{"compound": "zinc-blende MgSe", "system": "(110) slab", "method": "r2SCAN+rVV10", "valence band maximum below the vacuum level [eV]": 6.47}
{"compound": "lanthanum magnesium molybdenum oxide La4MgMo2O12", "space_group": "P-1", "method": "r2SCAN+U", "bulk modulus B [GPa]": 145}
{"compound": "silver bismuth fluoride AgBi2F12", "space_group": "P-1", "method": "hybrid DFT (HSE06)", "calculated band gap [eV]": 2.66}
{"compound": "cobalt boride CoB", "space_group": "Pnma", "system": "(211) slab, spin-paired calculation", "method": "DFT (r2SCAN)", "surface energy γ [J/m2]": 2.78}
{"compound": "Sr3OTe2", "space_group": "C2/c", "method": "hybrid DFT (HSE06)", "calculated minimum vertical gap between the valence and conduction bands [eV]": 3.30}
{"compound": "HgSH", "space_group": "P21/c", "method": "DD-RSH-CAM with spin-orbit coupling", "calculated bandgap difference (lowest direct − fundamental, DD-RSH-CAM) [eV]": 0.26}
{"compound": "β-Ca2SiO4", "space_group": "P21/c", "system": "(001) surface", "method": "DFT (r2SCAN)", "surface energy γ [J/m2]": 0.98}
{"compound": "AuInI4", "space_group": "I-4", "method": "r2SCAN+rVV10", "G-modulus [GPa]": 6, "Young's modulus [GPa]": 15}